Q: What does PBE+D3(BJ) give for Sn2S2SeTe (space group P3m1) (biaxially strained by +1% in the (0001) plane)?
A: The unit-cell edge length a is 3.837 Å, the cell parameter along the c axis is 11.92 Å, the ρ is 5.551 g/cm^3, the ⟨d_NN⟩ is 2.701 Å, the minimum distance from S to its nearest neighbors is 2.634 Å and the maximum first-shell S–neighbour separation r_max is 2.636 Å.

Q: What does GGA-PBEsol give for YScGaN3 (space group Cm)?
A: The unit-cell edge length a is 14.32 Å, the lattice constant b is 3.209 Å, the cell parameter along the c axis is 6.337 Å, the ρ is 5.741 g/cm^3, the ⟨d_NN⟩ is 2.151 Å and the lattice angle β of the conventional cell is 102.7 deg.

Task: estimate the r2SCAN meta-GGA result for Cs2ZrBr3I3 (space group R3m) (biaxially strained by +1% in the (0001) plane).
Answer: unit-cell edge length a 8.245 Å, cell parameter along the c axis 19.56 Å, ρ 4.229 g/cm^3, ⟨d_NN⟩ 3.025 Å, minimum distance from I to its nearest neighbors 2.895 Å and maximum first-shell I–neighbour separation r_max 2.895 Å

Q: What does r2SCAN meta-GGA give for cubic strontium stannate (at a pressure of 10 GPa)?
A: The unit-cell edge length a is 3.996 Å, the ρ is 6.620 g/cm^3, the ⟨d_NN⟩ is 2.163 Å, the minimum distance from Sr to its nearest neighbors is 2.825 Å, the maximum first-shell Sr–neighbour separation r_max is 2.825 Å and the volumetric strain is -5.158 %.
Experimentally, SrSnO3 (perovskite, Pnma) at ambient pressure has a density of 6.434 g/cm³ (from unit-cell volume).

Q: What does GGA-PBE give for Co2GeSi (space group P21) (+4.5% [100] uniaxial strain)?
A: The unit-cell edge length a is 4.740 Å, the lattice constant b is 4.477 Å, the cell parameter along the c axis is 4.495 Å, the ρ is 7.612 g/cm^3, the ⟨d_NN⟩ is 2.335 Å and the minimum distance from Co to its nearest neighbors is 2.313 Å.

Task: estimate the GGA-PBEsol result for Sn3SeTe2 (space group P-3m1).
Answer: unit-cell edge length a 4.365 Å, cell parameter along the c axis 10.68 Å, ρ 6.503 g/cm^3, ⟨d_NN⟩ 3.064 Å, minimum distance from Te to its nearest neighbors 3.132 Å and maximum first-shell Te–neighbour separation r_max 3.135 Å

Task: estimate the GGA-PBE result for BaCo2AsPO8 (space group R3) (-2% biaxial strain in the (0001) plane).
Answer: unit-cell edge length a 4.805 Å, cell parameter along the c axis 25.13 Å, ρ 4.850 g/cm^3, ⟨d_NN⟩ 1.795 Å, minimum distance from Co to its nearest neighbors 2.048 Å and maximum first-shell Co–neighbour separation r_max 2.105 Å

Task: estimate the PBE+D3(BJ) result for InGa3Se2S2 (space group P3m1).
Answer: unit-cell edge length a 3.747 Å, cell parameter along the c axis 15.91 Å, ρ 4.688 g/cm^3, ⟨d_NN⟩ 2.452 Å, minimum distance from S to its nearest neighbors 2.392 Å and maximum first-shell S–neighbour separation r_max 2.505 Å

Task: estimate the GGA-PBEsol result for RhIrO4 (space group Cmmm) (at 8 GPa).
Answer: unit-cell edge length a 6.230 Å, lattice constant b 6.274 Å, cell parameter along the c axis 3.103 Å, ρ 9.834 g/cm^3, ⟨d_NN⟩ 1.925 Å and minimum distance from Ir to its nearest neighbors 1.907 Å

Q: What does GGA-PBE give for Ta2NbC3 (space group C2/m) (+1.6% [001] uniaxial strain)?
A: The unit-cell edge length a is 16.40 Å, the lattice constant b is 3.155 Å, the cell parameter along the c axis is 5.572 Å, the ρ is 12.01 g/cm^3, the ⟨d_NN⟩ is 2.235 Å and the minimum distance from Ta to its nearest neighbors is 2.229 Å.

Q: What does GGA-PBE give for AlCu (space group Pm-3m) (at 6 GPa)?
A: The unit-cell edge length a is 2.944 Å, the ρ is 5.891 g/cm^3, the ⟨d_NN⟩ is 2.550 Å, the minimum distance from Al to its nearest neighbors is 2.550 Å, the maximum first-shell Al–neighbour separation r_max is 2.550 Å and the volumetric strain is -4.213 %.
When AlCu (η, C2/m) at ambient pressure is measured, the density is 5.31 g/cm³.

Q: What does r2SCAN meta-GGA give for Ba2LaNbO6 (space group C2/m) (biaxially strained by -2.4% in the (010) plane)?
A: The unit-cell edge length a is 10.27 Å, the lattice constant b is 6.225 Å, the cell parameter along the c axis is 6.023 Å, the ρ is 6.350 g/cm^3, the ⟨d_NN⟩ is 2.149 Å and the minimum distance from La to its nearest neighbors is 2.328 Å.

Task: estimate the GGA-PBE result for GaBNP (space group P3m1) (at a pressure of 10 GPa).
Answer: unit-cell edge length a 3.145 Å, cell parameter along the c axis 5.303 Å, ρ 4.589 g/cm^3, ⟨d_NN⟩ 1.758 Å, minimum distance from B to its nearest neighbors 1.566 Å and maximum first-shell B–neighbour separation r_max 1.566 Å

Q: What does GGA-PBEsol give for dihafnium nitride (space group P42/mnm)?
A: The unit-cell edge length a is 5.289 Å, the cell parameter along the c axis is 3.221 Å, the ρ is 13.68 g/cm^3, the ⟨d_NN⟩ is 2.210 Å, the minimum distance from N to its nearest neighbors is 2.210 Å and the maximum first-shell N–neighbour separation r_max is 2.221 Å.

Q: What does GGA-PBE give for Fe3CoNi2 (space group Pmmm) (at a pressure of 2.5 GPa)?
A: The unit-cell edge length a is 2.506 Å, the lattice constant b is 3.534 Å, the cell parameter along the c axis is 7.579 Å, the ρ is 8.507 g/cm^3, the ⟨d_NN⟩ is 2.506 Å and the minimum distance from Co to its nearest neighbors is 2.506 Å.

Q: What does GGA-PBE give for GaAlSb2 (space group P-4m2) (+2% uniaxial strain along [110])?
A: The unit-cell edge length a is 4.433 Å, the cell parameter along the c axis is 6.173 Å, the ρ is 4.660 g/cm^3, the ⟨d_NN⟩ is 2.700 Å, the minimum distance from Ga to its nearest neighbors is 2.701 Å and the maximum first-shell Ga–neighbour separation r_max is 2.701 Å.